Task: estimate the r2SCAN+D4 result for La1 Lu1 Pt1 (P4/nmm, no. 129).
Answer: maximum directional plasma frequency ωp,max 5.12 eV, ρλ figure of merit 12.6 10⁻¹⁶ Ω m², resistivity × electron MFP, best axis 9.1 10⁻¹⁶ Ω m² and ρλ along the worst axis 15.6 10⁻¹⁶ Ω m²